We ran r2SCAN meta-GGA on ordered W0.875Mo0.125 [P-4m2] (+3% axial strain along [110] at fixed cross-section) and found that its density of states within about 0.2 eV of the Fermi level is 0.322 states/eV per atom, its energy relative to the unstrained cell is 20.41 meV/atom and its uniaxial stress, positive in tension is 13.09 GPa.

We ran PBE+D3(BJ) on ordered Zr0.5Ti0.5Se2 [P2/m] (-2.4% biaxial strain parallel to (100)) (remark: doubtful) and found that its density of states within about 0.2 eV of the Fermi level is 0.250 states/eV per atom.

We ran revTPSS on TiTaCN [R3m] and found that its density of states within about 0.2 eV of the Fermi level is 0.329 states/eV per atom and its mean Fermi velocity is 6.780 10⁵ m/s.

When Te [Pm-3m] (-3% axial strain along [110] at fixed cross-section) is calculated with WC+SOC, the density of states within about 0.2 eV of the Fermi level is 0.564 states/eV per atom and the mean Fermi velocity is 14.47 10⁵ m/s.

We ran DFT (PBE) on HfMoN2 [P-6m2] and found that its density of states within about 0.2 eV of the Fermi level is 0.271 states/eV per atom and its mean Fermi velocity is 2.298 10⁵ m/s.

When AgPbAs [P4_2/mmc] is calculated with PW91, the density of states within about 0.2 eV of the Fermi level is 0.258 states/eV per atom.

Experimentally, FeTe (P4/nmm) has an ordered moment of 2 μB (for Fe). When NiAs-type FeTe is calculated with DFT (PBEsol), the density of states within about 0.2 eV of the Fermi level is 0.832 states/eV per atom, the mean Fermi velocity is 3.565 10⁵ m/s, the spin polarisation near the Fermi level is -8.73 % and the largest spin moment on one atom is 1.504 μB.

We ran DFT-LDA on Mg2InN [Cmcm] and found that its density of states within about 0.2 eV of the Fermi level is 0.163 states/eV per atom.

We ran PBE+D3(BJ) on TaMoS2Se2 [P3m1] (-4.5% biaxial strain parallel to (0001)) and found that its density of states within about 0.2 eV of the Fermi level is 0.501 states/eV per atom, its energy relative to the unstrained cell is 64.84 meV/atom and its mean in-plane stress, positive in tension is -12.60 GPa.

When PbSn [F222] (+0.5% biaxial strain in the (100) plane) is calculated with DFT-LDA, the density of states within about 0.2 eV of the Fermi level is 0.533 states/eV per atom.

When B2 RuSi (-3% [110] uniaxial strain) is calculated with DFT (PBE), the density of states within about 0.2 eV of the Fermi level is 0.122 states/eV per atom, the energy relative to the unstrained cell is 7.929 meV/atom and the uniaxial stress, positive in tension is -7.411 GPa.

We ran revTPSS on IrPd2NiSi4 [Pm] and found that its density of states within about 0.2 eV of the Fermi level is 0.227 states/eV per atom.

When NaBiH6 [R-3] (-1.5% biaxial strain parallel to (0001)) is calculated with DFT (PBE) (remark: doubtful), the density of states within about 0.2 eV of the Fermi level is 0.067 states/eV per atom.

We ran SCAN on L12 YAl3 [Pm-3m] and found that its density of states within about 0.2 eV of the Fermi level is 0.292 states/eV per atom and its mean Fermi velocity is 8.356 10⁵ m/s.

We ran DFT (PBEsol) on VTi3Si4 [Pmmm] (-0.5% biaxial strain parallel to (001)) and found that its density of states within about 0.2 eV of the Fermi level is 0.618 states/eV per atom, its energy relative to the unstrained cell is 0.400 meV/atom and its mean in-plane stress, positive in tension is -1.016 GPa.

We ran r²SCAN+rVV10 on Pt3IrAl4 [R3] (-1% [0001] uniaxial strain) and found that its density of states within about 0.2 eV of the Fermi level is 0.419 states/eV per atom, its energy relative to the unstrained cell is 0.935 meV/atom and its uniaxial stress, positive in tension is -2.092 GPa.

When CuSn [Pm-3m] is calculated with r2SCAN meta-GGA, the density of states within about 0.2 eV of the Fermi level is 0.378 states/eV per atom and the mean Fermi velocity is 13.45 10⁵ m/s.

We ran DFT (PBEsol) on Al2Cu3 [R-3m] (lattice parameters set to Co2Cu3 values) and found that its density of states within about 0.2 eV of the Fermi level is 0.273 states/eV per atom.

When HfTiCSi [R3m] (+4.5% biaxial strain parallel to (0001), zero out-of-plane strain) is calculated with DFT (PBE), the density of states within about 0.2 eV of the Fermi level is 0.514 states/eV per atom, the mean Fermi velocity is 4.237 10⁵ m/s, the energy relative to the unstrained cell is 55.28 meV/atom and the mean in-plane stress, positive in tension is 12.75 GPa.

When CoAl7 [P2/m] (+3% biaxial strain in the (001) plane) is calculated with r2SCAN meta-GGA, the density of states within about 0.2 eV of the Fermi level is 0.415 states/eV per atom.

We ran DFT (PBEsol) on Mg2Pb [Fm-3m] (at 8 GPa) and found that its density of states within about 0.2 eV of the Fermi level is 0.071 states/eV per atom.

When WMoSi4 [C2/m] (+2.25% biaxial strain in the (001) plane, other dimensions held) is calculated with DFT (PBEsol), the density of states within about 0.2 eV of the Fermi level is 0.113 states/eV per atom.

We ran DFT (PBE) on Cd2CuO3 [Immm] (+1% biaxial strain parallel to (100), zero out-of-plane strain) and found that its density of states within about 0.2 eV of the Fermi level is 0.140 states/eV per atom.

When WSiC2 [P6_3mc] is calculated with DFT (PBE), the density of states within about 0.2 eV of the Fermi level is 0.473 states/eV per atom.